r2SCAN+U gives MgPtO3 (Fddd) a net magnetic moment μ of 0.00 μ_B/atom. r2SCAN predicts that GdZr4C4N (P4/nmm) (remark: the magnetic order is undecided) has a net magnetic moment μ of 0.70 μ_B/atom. HSEsol predicts that SnHgK2Te4 (I-42m, no. 121) has a net magnetic moment μ of 0.00 μ_B/atom. r2SCAN+D4 predicts that LuO(OH) (P21/m) has a net magnetic moment μ of 0.00 μ_B/atom. PBE predicts that Cr2EuSiB5 (Imm2, no. 44) has a net magnetic moment μ of 0.00 μ_B/atom. PBE predicts that LaAl3B (I4mm) has a net magnetic moment μ of 0.00 μ_B/atom. PBE gives CdBeSi2P4 (I-42m, no. 121) a net magnetic moment μ of 0.00 μ_B/atom. r2SCAN predicts that Tl3Fe3O3(BO3)2 (P321) (remark: the magnetic order is undecided) has a net magnetic moment μ of 0.00 μ_B/atom. r2SCAN gives Ti2Nb3Re2Cu (R-3m) a net magnetic moment μ of 0.00 μ_B/atom. r2SCAN gives AgIn (Pmma) a net magnetic moment μ of 0.00 μ_B/atom. r2SCAN+rVV10 predicts that AlGaMgH8 (P2, no. 3) has a net magnetic moment μ of 0.00 μ_B/atom. r2SCAN predicts that U5Ir3C (P63/mcm) has a net magnetic moment μ of 1.24 μ_B/atom. r2SCAN+rVV10 gives LaSbOTe2 (R-3m) a net magnetic moment μ of 0.00 μ_B/atom. r2SCAN gives BiZr2Te (P-6m2, no. 187) a net magnetic moment μ of 0.00 μ_B/atom. HSE06 gives TaLuSr2O6 (R-3, no. 148) a net magnetic moment μ of 0.00 μ_B/atom. r2SCAN predicts that cesium auride (C2/c, no. 15) has a net magnetic moment μ of 0.00 μ_B/atom. r2SCAN+U+rVV10 predicts that CoNiK2Cl6 (P2_1/c, no. 14) has a net magnetic moment μ of 0.00 μ_B/atom. r2SCAN gives Cr2V3B12 (P6/mmm, no. 191) a net magnetic moment μ of 0.09 μ_B/atom. r2SCAN predicts that Ru4GdGe4Sb2 (I-42m, no. 121) has a net magnetic moment μ of 0.00 μ_B/atom. r2SCAN+rVV10 gives CuAsSe (Cmc21) a net magnetic moment μ of 0.00 μ_B/atom. HSE06 predicts that 2H delafossite copper indium oxide has a net magnetic moment μ of 0.00 μ_B/atom. r2SCAN gives AlZr (P6mm, no. 183) (remark: the magnetic order is undecided) a net magnetic moment μ of 0.01 μ_B/atom. r2SCAN gives ThCdBaO4 (Cmc2_1, no. 36) a net magnetic moment μ of 0.00 μ_B/atom. r2SCAN predicts that Ga5CoPu (P4/mmm, no. 123) has a net magnetic moment μ of 0.00 μ_B/atom. r2SCANh predicts that InCsSe2 (C2/c, no. 15) has a net magnetic moment μ of 0.00 μ_B/atom. r2SCAN predicts that TlPd2K (P6_3/mmc, no. 194) has a net magnetic moment μ of 0.00 μ_B/atom. r2SCAN+rVV10 gives Pb6Te5I2 (C2/m) a net magnetic moment μ of 0.00 μ_B/atom. r2SCAN gives Na2HgSnS4 (I-42m) a net magnetic moment μ of 0.00 μ_B/atom. PBE gives BiCuBa (P6_3/mmc, no. 194) a net magnetic moment μ of 0.00 μ_B/atom. PBEsol gives VKRb2Cl5 (P4/mmm, no. 123) a net magnetic moment μ of 0.00 μ_B/atom. r2SCAN+rVV10 gives tantalum dioxychloride (Cmmm, no. 65) a net magnetic moment μ of 0.00 μ_B/atom. r2SCAN+U gives Fe2NaF6 (P-31c, no. 163) (remark: the magnetic order is undecided) a net magnetic moment μ of 0.00 μ_B/atom.